Computed values

Q: What does LDA give for HgZnS2 in P3m1?
A: The lowest zone-center optical phonon frequency (negative if imaginary) is 38.15 cm^-1.

Q: What does PBE give for SnGe3Si2N8 in Imm2 (+2% biaxial strain in the (001) plane)?
A: The harmonic mean of the directional hole effective masses is 0.924 m_e.

Q: What does LDA give for Pb2Sn4Se3Te3 in P2/m?
A: The volume per atom is 28.5 Å³ per atom.

Task: estimate the LDA result for Ge2 Si2 Ti1 W1 in C2 (remark: doubtful: it includes the strain energy of another functional's geometry).
Answer: formation energy -0.35 eV/atom

Task: estimate the rev-vdW-DF2 result for As2 B3 Ga1 N2 in Pmm2.
Answer: volume per atom 13.9 Å³ per atom

Q: What does r2SCAN give for the Mn-Cu compound MnCu in R-3m (remark: doubtful)?
A: The calculated electronic band gap is 0.00 eV.

Q: What does PBEsol give for TiTaNb<sub>2</sub>N<sub>4</sub> (titanium tantalum niobium nitride) in P3m1 (-1.5% equibiaxial strain in (0001))?
A: The volume per atom is 9.9 Å³ per atom.

Task: estimate the CHGNet 0.3.0 (machine-learned potential) result for PtPdNi2Si4 in Pm (+2% biaxial strain in the (100) plane).
Answer: volume per atom 13.9 Å³ per atom

Task: estimate the PBE result for high-temperature Na<sub>2</sub>Ti<sub>3</sub>Cl<sub>8</sub>.
Answer: formation energy -1.55 eV/atom

Task: estimate the PBE result for LaAgO3 in R-3c (started as R-3c) (remark: doubtful: it includes the strain energy of another functional's geometry).
Answer: formation energy -1.70 eV/atom

Q: What does PBE+D3(BJ) give for Mo1 Re1 S2 Se2 in P-6m2 (-0.75% uniaxial strain parallel to [11-20])?
A: The c-axis length is 12.56 angstrom, the calculated density is 7.812 g/cm^3, the ⟨d<sub>NN</sub>⟩ is 2.466 angstrom, the minimum first-shell coordination distance d<sub>min</sub> of Mo is 2.399 angstrom, the maximum first-shell Mo–neighbour separation r<sub>max</sub> is 2.404 angstrom and the strain averaged over the two transverse directions is 0.158 %.

Task: estimate the PBEsol result for Hf3 N8 Si3 in R3 (using the Ge<sub>3</sub>Si<sub>3</sub>N<sub>8</sub> cell parameters).
Answer: ⟨d<sub>NN</sub>⟩ 1.838 angstrom and mean distance d<sub>avg</sub> of the 4 nearest atoms from the Hf site 2.016 angstrom

Task: estimate the WC result for the Pt-Cu-Al compound Pt<sub>2</sub>Cu<sub>2</sub>Al in I4/mmm (using the Co<sub>2</sub>Cu<sub>2</sub>Al cell parameters).
Answer: calculated electronic band gap 0.00 eV

Task: estimate the optB88-vdW result for TaCrN2 in Imm2.
Answer: density of electronic states g(E) within roughly 0.2 eV on either side of the Fermi level 0.581 states/eV per atom and mean Fermi velocity ⟨v<sub>F</sub>⟩ 2.607 10⁵ m/s

Task: estimate the GFN1-xTB (tight binding) result for PtNi<sub>7</sub>Si<sub>8</sub> (platinum nickel silicide) in Cm (remark: doubtful: it relaxed to a cell whose proportions differ from the given one's by over 8%).
Answer: volume per atom 14.2 Å³ per atom

Q: What does WC give for a two-dimensional crystal of gallium monotelluride (isotropic in-plane strain of -0.75%)?
A: The harmonic mean of the directional hole effective masses is 2.203 m_e.